Simulation summary

the reaction Rh(CH2CHCH2)(CO)2* + H* → Rh(CO)2* + CH3CHCH2* on the Rh(211) surface was studied in harmonic transition-state theory on r2SCAN+rVV10//rev-vdW-DF2 (remark: the same calculation in rev-vdW-DF2 missed its lab check on barriers; the saddle is only one stage's, and another may be higher; DFT didn't follow the whole path; the slab's lower magnetic state isn't used), where its log10 k_fwd (s⁻¹ per site, unit coverages) at 200 °C equals 1.7, its log10 k_fwd (s⁻¹ per site, unit coverages) at 300 °C equals 3.7, its log10 k_fwd (s⁻¹ per site, unit coverages) at 400 °C equals 5.1 and its 300 °C reverse rate constant per site at unit coverages, log10(k/s⁻¹) equals 5.5.
Within harmonic transition-state theory on RPBE//rev-vdW-DF2, the reaction Ti(CH2)(CH3)Cp2* → Ti(CH3)Cp2* + CH2* on Al-terminated Al3Ti(110) (remark: no saddle was found on the path) is found to have a log10 of the forward rate constant in s⁻¹ at 200 °C of 12.3, a log10 of the forward rate constant in s⁻¹ at 300 °C of 12.5, a log10 of the forward rate constant in s⁻¹ at 400 °C of 12.6 and a 300 °C reverse rate constant per site at unit coverages, log10(k/s⁻¹) of 13.1.
Within harmonic transition-state theory on r2SCAN+rVV10//rev-vdW-DF2, the elementary step MoO2Cl2* + Si* ⟶ MoO2Cl* + SiCl* on Si-precovered Mo(110) at 10.7 Si per nm² (A = 1.12 nm²) (remark: the same calculation in rev-vdW-DF2 missed its lab check on clean surfaces' barriers; an adsorbed state may be short-lived; the surface itself rearranges; may be too fast, as any rise to the separated fragments isn't counted) is found to have a log10 k_fwd (s⁻¹ per site, unit coverages) at 200 °C of 2.1, a log10 k_fwd (s⁻¹ per site, unit coverages) at 300 °C of 4.0 and a log10 k_fwd (s⁻¹ per site, unit coverages) at 400 °C of 5.3.
the H-transfer step from adsorbed CHCHCHC to the W(110) surface, CHCHCHC* → CCHCHC* + H* was studied in harmonic transition-state theory on r2SCAN+rVV10//rev-vdW-DF2 (remark: the same calculation in rev-vdW-DF2 missed its lab check on barriers), where its log10 of the forward rate constant in s⁻¹ at 200 °C equals 6.9, its log10 of the forward rate constant in s⁻¹ at 300 °C equals 8.0, its log10 of the forward rate constant in s⁻¹ at 400 °C equals 8.8 and its 300 °C reverse rate constant per site at unit coverages, log10(k/s⁻¹) equals 3.2.
the reaction CH3NCH* → CH2NCH* + H* on Al/Ir-terminated IrAl(110) was studied in harmonic transition-state theory on RPBE//rev-vdW-DF2, where its log10 of the forward rate constant in s⁻¹ at 200 °C equals 0.6, its log10 of the forward rate constant in s⁻¹ at 300 °C equals 2.6, its log10 of the forward rate constant in s⁻¹ at 400 °C equals 4.1 and its 300 °C reverse rate constant per site at unit coverages, log10(k/s⁻¹) equals 5.3.
the H-transfer step from adsorbed H2O2 to the Ir(111) surface, H2O2* → OOH* + H* was studied in harmonic transition-state theory on RPBE//rev-vdW-DF2 (remark: further bonds break past the saddle), where its log10 of the forward rate constant in s⁻¹ at 200 °C equals 7.6, its log10 of the forward rate constant in s⁻¹ at 300 °C equals 8.4, its log10 of the forward rate constant in s⁻¹ at 400 °C equals 9.0, its 300 °C reverse rate constant per site at unit coverages, log10(k/s⁻¹) equals 7.4 and its log10 of the reaction probability per incident gas molecule at 300 °C equals -6.9.
the conversion of adsorbed Al(C2H5)3 and adsorbed RuF5 into adsorbed Al(C2H5)3F and adsorbed RuF4 on Al-terminated RuAl(100) was studied in harmonic transition-state theory on RPBE//rev-vdW-DF2 (remark: a lower minimum lies just before the saddle; only an estimate, as no saddle converged; further bonds break past the saddle), where its log10 k_fwd (s⁻¹ per site, unit coverages) at 200 °C equals 10.2, its log10 k_fwd (s⁻¹ per site, unit coverages) at 300 °C equals 10.8 and its log10 k_fwd (s⁻¹ per site, unit coverages) at 400 °C equals 11.2.
Within harmonic transition-state theory on optB88-vdW//rev-vdW-DF2, the reaction SiHCH3* → SiCH3* + H* on Si-terminated NiSi2(111) (remark: the same calculation in rev-vdW-DF2 missed its lab check on barriers) is found to have a log10 of the forward rate constant in s⁻¹ at 200 °C of 8.9, a log10 of the forward rate constant in s⁻¹ at 300 °C of 9.6, a log10 of the forward rate constant in s⁻¹ at 400 °C of 10.1 and a 300 °C reverse rate constant per site at unit coverages, log10(k/s⁻¹) of 9.1.